compound & space group & functional & share of the crystal's semilocal gap that the face keeps [%] \\
\hline
Al3SbTe3 & C2221 & derived from a search for surface states (r2SCAN+rVV10) & 78 \\